First-principles data

1. amorphous SiO2 with 4.1 OH per nm², reaction Ru(tmm)(CO)3 → Ru(tmm)(CO)2* + CO (Ru(tmm)(CO)3 = tricarbonyl(trimethylenemethane)ruthenium) at a full inhibitor layer of CF3COOH (bound by CF3COOH + OH* → C2O2F3* + H2O; 3.4 per nm²), less one molecule per cell,, 1.45 nm² cell: r2SCAN+rVV10 (remark: not checked against measurements; an unconfirmed saddle; one patch of a glass that a learned potential made; the slab has a lower form) transition-state energy (relative to the separated reactants) 1.29 eV, activation barrier (from the adsorbed state) 1.94 eV, shift of the transition-state energy by the inhibitor (inhibited less uninhibited surface, each at its best site) 0.25 eV
2. Ru (0001), bare, reaction Hf(MeCp)2Me(OMe) → C14H19HfO* + H* (by C-H scission; Hf(MeCp)2Me(OMe) = methoxo(methyl)bis(methylcyclopentadienyl)hafnium) at a full inhibitor layer of bis(dimethylamino)dimethylsilane (bound by SiMe2(NMe2)2 → SiC6H17N2* + ½ H2; 1.9 per nm²), less one molecule per cell,, slab cell with a surface area of 1.57 nm²: rev-vdW-DF2//r2SCAN+rVV10 (remark: not checked against measurements) transition-state energy (relative to the separated reactants) -0.60 eV, activation barrier (from the adsorbed state) 0.55 eV, shift of the transition-state energy by the inhibitor (inhibited less uninhibited surface, each at its best site) 1.13 eV, reaction energy (from the separated reactants to the adsorbed products) -1.34 eV
3. OH-terminated amorphous HfO2 (6.7 OH nm⁻²), reaction O-H* + HfCp(NMe2)3 → O-Hf(C5H5)(NMe2)2* + HNMe2 (HfCp(NMe2)3 = (cyclopentadienyl)tris(dimethylamido)hafnium) at a full inhibitor layer of butanoic acid (bound by nPrCOOH + OH* → C4H7O2* + H2O; 5.0 per nm²), less one molecule per cell,, slab cell with a surface area of 1.19 nm²: r2SCAN+rVV10 (remark: not checked against measurements; a surface atom is drawn up, over an unknown barrier; an unconfirmed saddle; one patch of a glass that a learned potential made) transition-state energy (relative to the separated reactants) 0.91 eV, activation barrier (from the adsorbed state) 1.88 eV, shift of the transition-state energy by the inhibitor (inhibited less uninhibited surface, each at its best site) 2.64 eV
4. a-Si3N4 surface bearing 4.3 NH2 groups and 4.3 NH groups per nm², reaction [C2H3O2]* + Mo(cht)(CO)3 → [C2H3O2]Mo(cht)(CO)2* + CO (Mo(cht)(CO)3 = tricarbonyl(cycloheptatriene)molybdenum) at a full inhibitor layer of acetic acid (bound by AcOH + NH2* → C2H3O2* + NH3; 4.3 per nm²), less one molecule per cell,, slab cell with a surface area of 1.16 nm²: ωB97M-V//r2SCAN+rVV10 (remark: not checked against measurements; an unconfirmed saddle; its edge-sharing tetrahedra may be unusually reactive; one patch of a glass that a learned potential made; the slab has a lower form) transition-state energy (relative to the separated reactants) 0.53 eV, activation barrier (from the adsorbed state) 1.48 eV
5. bare W(110), reaction MoF6 → MoF5* + F* at a full inhibitor layer of trimethoxy(propyl)silane (bound by Si(nPr)(OMe)3 → SiC5H13O2* + CH2O* + ½ H2; 2.0 per nm²), 1.48 nm² cell: rev-vdW-DF2//r2SCAN+rVV10 (remark: not checked against measurements; from a constrained structure, not a true saddle; the inhibitors move aside, over an unknown barrier) transition-state energy (relative to the separated reactants) -2.00 eV, shift of the transition-state energy by the inhibitor (inhibited less uninhibited surface, each at its best site) 0.61 eV
6. OH-terminated amorphous Al2O3 (7.2 OH nm⁻²), reaction HfCpCl3 → Hf(C5H5)Cl2* + Cl* (with one of the surface's OH pulled off it and onto the Hf in the product's settled form; HfCpCl3 = trichloro(cyclopentadienyl)hafnium), slab cell with a surface area of 1.11 nm²: optB88-vdW//r2SCAN+rVV10 (remark: r2SCAN+rVV10 missed its lab check on barriers; one patch of a glass that a learned potential made; other bonds change too; the saddle may be that of another motion; the slab has a lower form) transition-state energy (relative to the separated reactants) -0.89 eV
7. Mo (110), bare, reaction Ru(tmm)(CO)3 → C7H5O3Ru* + H* (by C-H scission; Ru(tmm)(CO)3 = tricarbonyl(trimethylenemethane)ruthenium) at a full inhibitor layer of aniline (bound by aniline → C6H6N* + ½ H2; 2.6 per nm²), slab cell with a surface area of 1.54 nm²: rev-vdW-DF2//r2SCAN+rVV10 (remark: not checked against measurements; the inhibitors move aside, over an unknown barrier) transition-state energy (relative to the separated reactants) 2.23 eV, activation barrier (from the adsorbed state) 2.66 eV, shift of the transition-state energy by the inhibitor (inhibited less uninhibited surface, each at its best site) 6.84 eV, reaction energy (from the separated reactants to the adsorbed products) 1.17 eV